According to PET-OMat-S+D3(BJ) (machine-learned potential), tetragonal Al3As2Sb [I-4m2, tetragonal] has a lowest optical phonon at the zone centre (negative if imaginary) of 66.96 cm⁻¹, a mean lattice thermal conductivity at 300 K of 33.02 W/(m K), a lattice thermal conductivity across the c axis at 300 K of 37.61 W/(m K) and a mean lattice thermal conductivity at 300 K with a single isotope of each element of 33.40 W/(m K).
According to PET-OMat-S (machine-learned potential), orthorhombic Ga6InAs5Sb2 [Imm2, orthorhombic] (under 1.5 GPa pressure) has a lowest optical phonon at the zone centre (negative if imaginary) of 32.35 cm⁻¹.
According to DFT (r2SCAN), Sr2AsI [R-3m] (+1.5% uniaxial strain along [1-100]) has a lowest optical phonon at the zone centre (negative if imaginary) of 55.23 cm⁻¹.
According to PET-OMAD-S (machine-learned potential), wurtzite BP has a lowest optical phonon at the zone centre (negative if imaginary) of 191.0 cm⁻¹.
According to WC, orthorhombic HgAu2GeS2Te2 [Fmm2, orthorhombic] has a lowest optical phonon at the zone centre (negative if imaginary) of -32.12 cm⁻¹.
At the PET-MAD-S 1.6 (machine-learned potential) level, rhombohedral In2Al5As4Bi3 [R3m, rhombohedral] shows a lowest optical phonon at the zone centre (negative if imaginary) of 21.87 cm⁻¹.
According to DFT-PBEsol, C15 Cr2Ta has a lowest optical phonon at the zone centre (negative if imaginary) of 153.8 cm⁻¹.
According to DFT (LDA), cubic PtIrGe [F-43m, cubic] has a lowest optical phonon at the zone centre (negative if imaginary) of 166.2 cm⁻¹.
According to hybrid DFT (HSE06), tetragonal OsLaSi3 [I4mm, tetragonal] (constrained to the LaFeSi3 lattice) has a lowest optical phonon at the zone centre (negative if imaginary) of 140.1 cm⁻¹.
According to EAM (force field), tetragonal PdMo8 [I4/mmm, tetragonal] has a lowest optical phonon at the zone centre (negative if imaginary) of 125.2 cm⁻¹.
According to MACE-MPA-0 (machine-learned potential), LaHgS2 [Pmma] (on the lattice of LaAuS2) has a lowest optical phonon at the zone centre (negative if imaginary) of -101.3 cm⁻¹.
According to DFT-PBEsol, tetragonal ordered Rb0.5K1.5S [P-4m2, tetragonal] has a lowest optical phonon at the zone centre (negative if imaginary) of 64.84 cm⁻¹, a mean electronic relative permittivity of 3.197, a mean lattice thermal conductivity at 300 K of 1.771 W/(m K), a lattice thermal conductivity across the c axis at 300 K of 1.849 W/(m K), a lattice thermal conductivity along the c axis at 300 K of 1.616 W/(m K) and a mean lattice thermal conductivity at 300 K with a single isotope of each element of 1.776 W/(m K).